AuNi3Zr8 (space group C222, orthorhombic), copper-on-nickel substitution (Cu_Ni) (site 1 of 3), 1 out of 9 | HSE06 hybrid DFT (remark: doubtful: it includes the strain energy of another functional's geometry) | ΔE_sub: 0.7 eV
W2Nb2STe7 (space group P3m1, trigonal), antimony-on-sulfur substitution (Sb_S), 1 out of 4 | rVV10 | ΔE_sub: 1.6 eV
AlCu2Ti (space group Fm-3m, cubic), platinum-on-copper substitution (Pt_Cu), 1 out of 16 | revTPSS (remark: doubtful: it includes the strain energy of another functional's geometry) | ΔE_sub: -1.6 eV
HgCd2MgTe4 (space group Amm2, orthorhombic), indium-on-cadmium substitution (In_Cd), 1 out of 8 | HSE06 hybrid DFT (remark: doubtful: it includes the strain energy of another functional's geometry) | ΔE_sub: 1.1 eV
Sr9CaSi6 (space group C2/m), Sc substituting for Sr (4-fold site), 1 in 18 | PET-OMAD-S (machine-learned potential) | ΔE_sub: 0.0 eV
AlFe2B2 (space group P4/mbm, tetragonal), cadmium-on-aluminum substitution (Cd_Al), 1 out of 6 | HSE06 hybrid DFT | ΔE_sub: 3.3 eV
Ga5InSb6 (space group P-4m2, tetragonal), aluminum-on-gallium substitution (Al_Ga) (site 3 of 3), 1 out of 10 | r²SCAN+SOC (remark: doubtful: it includes the strain energy of another functional's geometry) | ΔE_sub: -0.1 eV
Sn2Ga3PtCa3 (space group P31m, trigonal), bismuth-on-tin substitution (Bi_Sn), 1 out of 6 | PET-MAD-S 1.6 (machine-learned potential) | ΔE_sub: -0.3 eV